a single Ti adatom on Ir(111) under 1.5% of biaxial tension / r2SCAN+rVV10 / nearest Ir neighbor distance in the transition-state geometry of the most favorable hop 2.28 Å / h_TS of the easiest hop (zero at the clean surface's outermost atom) 1.76 Å / Bader charge in the transition state (TS) of the easiest hop 1.34 e / adatom local spin magnetic moment, magnitude, by Hirshfeld analysis at the saddle of the minimum-barrier hop 0.00 μ_B